Simulation summary

| compound | symmetry | theory | result |
|---|---|---|---|
| monoclinic C4H14Cl2N2OV | C2/c | r2SCAN+rVV10 | local magnetic moment on V 0.67 Bohr magnetons; local magnetic moment on O -0.10 Bohr magnetons |
| rhombohedral Na3NiRh3O8 | R-3m | r2SCAN+U | local magnetic moment on Ni 1.52 Bohr magnetons; local magnetic moment on Rh -0.31 Bohr magnetons |
| monoclinic Co2Ni3Ir | C2/m | r2SCAN meta-GGA | local magnetic moment on Ir 0.73 Bohr magnetons |
| tetragonal Y2FeIrSi2 | P-4m2 | r2SCAN meta-GGA | local magnetic moment on Y 0.03 Bohr magnetons |
| tetragonal Mn6Ga2N | P4/mmm | r2SCAN meta-GGA | local magnetic moment on Ga -0.06 Bohr magnetons; local magnetic moment on N -0.04 Bohr magnetons |
| C15 LuCo2 | - | r2SCAN meta-GGA | local magnetic moment on Lu -0.27 Bohr magnetons; local magnetic moment on Co 1.50 Bohr magnetons |
| trigonal Cr3SeI6Br | P3m1 | r2SCAN+U+rVV10 | local magnetic moment on Cr 3.11 Bohr magnetons; local magnetic moment on Se -0.28 Bohr magnetons; local magnetic moment on Br -0.05 Bohr magnetons |
| TlMn3Br8 | R-3m | r2SCAN+U+rVV10 | local magnetic moment on Tl -0.10 Bohr magnetons; local magnetic moment on Mn 4.57 Bohr magnetons |